Simulation summary

- monoclinic Pd₈Mg₆SbAs [P2/m], biaxially strained by -0.5% in the (001) plane: PBEsol average volume per atom 15.7 A^3/atom
- tetragonal magnesium acetylide (MgC₂) [P4₂/mnm]: PBEsol average volume per atom 12.6 A^3/atom
- tetragonal ZnFe₂RuC [P4/mmm], at 10 gigapascals: MACE-MPA-0 (machine-learned potential) average volume per atom 11.1 A^3/atom
- monoclinic Ni₅Nb [C2/m]: PBEsol average volume per atom 11.4 A^3/atom
- orthorhombic germanium(II) oxide (GeO) [Cmc2₁]: rVV10 average volume per atom 15.6 A^3/atom
- monoclinic Cr₂CoSe₄ [C2/m], biaxially strained by -1.5% in the (001) plane: MACE-MPA-0 (machine-learned potential) average volume per atom 18.2 A^3/atom
- orthorhombic AuCr₃ [Cmmm]: PBEsol (remark: not the ground state; doubtful) average volume per atom 12.8 A^3/atom
- trigonal Ba₃SSe₂ [P3̄m1], biaxially strained by +1% in the (112̄0) plane: PBEsol average volume per atom 34.5 A^3/atom